Simulation summary

Q: What does DFT (PBEsol) give for interstitial N next to a vacancy of Y in Al3Y [P63/mmc] (in a hole beside the vacant site) (remark: not checked against measurements)?
A: The formation energy relative to that of another arrangement of the same pair is -0.34 eV, the E_f − E_f,min for N sites, Al-rich limit bounded by zero native defect formation energy is 0.50 eV, the E_f − E_f,min for N sites, Y-rich limit bounded by zero native defect formation energy is 3.55 eV and the ΔEf relative to the most stable N site (midpoint chemical potentials) is 2.03 eV.